Calculated properties

Within LDA, ScGe<sub>2</sub>SbSe<sub>5</sub> [P3m1, #156] (remark: doubtful) is found to have a mean electron mass of 0.55 electron masses.
Within optB86b-vdW, Y<sub>2</sub>MnCoO<sub>6</sub> [P-6m2, #187] (remark: not the ground state) is found to have a density of states within about 0.2 eV of the Fermi level of 0.433 states/eV per atom, a spin polarisation near the Fermi level of -71.56 % and a largest spin moment on one atom of 3.479 μB.